First-principles data

formula & space group & method & result \\
\hline
UHTe & P4/nmm, no. 129 & DFT-r2SCAN & maximum atomic magnetic moment μ_max 2.33 μ_B; magnetization 0.56 T; absolute spin polarisation at the Fermi level 93 %; energy by which FM order is favored over the best competing order 5 meV per magnetic atom \\
MgCoFeO₄ & Imma, no. 74 & r2SCAN+U & maximum atomic magnetic moment μ_max 3.91 μ_B; magnetization 0.16 T; energy by which FM order is favored over the best competing order -222 meV per magnetic atom \\
Mg10Ni5O16 & I4/mmm & r2SCAN+U & maximum atomic magnetic moment μ_max 1.58 μ_B; magnetization 0.00 T; absolute spin polarisation at the Fermi level 0.0 %; energy by which FM order is favored over the best competing order -6 meV per magnetic atom \\
Mn₂Ni₄Al₂H & P4mm, no. 99 & DFT-r2SCAN & maximum atomic magnetic moment μ_max 3.64 μ_B; magnetization 1.07 T; absolute spin polarisation at the Fermi level 35 %; energy by which FM order is favored over the best competing order 57.7 meV per magnetic atom \\